Computed values

amorphous Ga-Zn oxide (Ga:Zn = 2:1), Ga atom (with a share of the trapped electrons; neighbours O at 1.90, 1.90, 2.23 and 2.30 Å; nearest metal Ga at 2.62 Å; 1.48 Å from the defect) at an O vacancy (charge 0; the missing O was bonded to 2 Ga and 1 Zn; nearest metals Ga at 1.5 Å, Ga at 1.5 Å, Zn at 2.3 Å, Ga at 2.9 Å and Ga at 3.3 Å) by r2SCAN ΔSCF (remark: not checked against measurements; a learned potential made the glass) => Ga 2p core-level shift (CLS) from the mean Ga binding energy in the pristine film 0.09 eV
a-InGaO (In:Ga = 1:5), Ga atom (neighbours O at 1.85, 1.86, 1.89, 1.91 and 2.05 Å; nearest metal Ga at 2.79 Å; 2.59 Å from the defect) at interstitial H (charge +1; as a hydroxyl; nearest metals Ga at 2.3 Å, Ga at 2.6 Å, Ga at 2.8 Å, Ga at 2.8 Å and Ga at 2.8 Å) by r2SCAN ΔSCF (remark: not checked against measurements; a learned potential made the glass; without the cell's charged background, about 0.2 eV higher per unit of positive charge) => Ga 2p core-level shift (CLS) from the mean Ga binding energy in the pristine film 0.31 eV